- InSb2S (#2): DFT-PBEsol incompressibility 26 GPa
- GeV2S4Se2 (P-3m1): r2SCAN+rVV10 incompressibility 41 GPa
- Nb2MgCaB8 (#71): DFT-PBEsol incompressibility 195 GPa
- Pd2Ca3 (#71): DFT-PBEsol incompressibility 46 GPa
- Ba2SrSb2 (P-3m1): PET-MAD-S 1.6 (machine-learned potential) incompressibility 29 GPa
- Ta2V2W3 (R-3m): SevenNet-0 (machine-learned potential) incompressibility 250 GPa
- Rh2ScSi2 (#139): vdW-DF2 incompressibility 136 GPa
- Rb5H4Cl (#71): SOGGA incompressibility 13 GPa
- Al6CuSi2 (#189): DFT-PBEsol incompressibility 95 GPa
- BaSO3 (P21/m): PET-OMAD-S (machine-learned potential) incompressibility 51 GPa
- AlGeS2 (#166): DFT-PBEsol incompressibility 69 GPa
- InCu2TlCl6 (#148): vdW-DF-cx incompressibility 24 GPa
- Cr2SrSb2 (#164): PET-OMat-S (machine-learned potential) incompressibility 44 GPa
- CuCr2MnN (#123): DFT-HSE06 incompressibility 39 GPa
- InCoPt2 (#123): PET-OMat-S (machine-learned potential) incompressibility 162 GPa
- BiLi9Sb2 (#71): DFT (LDA) incompressibility 36 GPa
- Ga4PAsSb2 (#115): DFT-PBEsol incompressibility 60 GPa
- Nb2HfCN2 (#71): DFT-PBEsol incompressibility 297 GPa
- RhRbCs2F6 (#148): DFT-PBEsol incompressibility 37 GPa
- Cu3AsSe4 (P-43m): PET-OMAD-S (machine-learned potential) incompressibility 70 GPa
- AlAg4 (#71): EAM (force field) incompressibility 97 GPa
- V2TaZrGe2 (#99): DFT-PBEsol incompressibility 184 GPa
- kesterite CuLi2PS4: HSEsol incompressibility 49 GPa
- Hg4CdTe5 (#160): Stillinger-Weber (force field) incompressibility 42 GPa
- WMoPd4 (P4/mmm): DFT-PBEsol incompressibility 238 GPa
- SrIrNiZn (R3m): DFT-PBEsol incompressibility 83 GPa
- InGa4P5 (Imm2): PET-OMat-S (machine-learned potential) incompressibility 71 GPa
- Sn2NbZrSb2 (#99): DFT-HSE06 incompressibility 108 GPa
- SnRu (#221): DFT-r2SCAN incompressibility 192 GPa
- PtLaSb (#156): DFT-PBEsol incompressibility 96 GPa
- SnCdPAs (#24): DFT-PBEsol incompressibility 59 GPa
- RbBi2 (Fd-3m): DFT-PBEsol incompressibility 32 GPa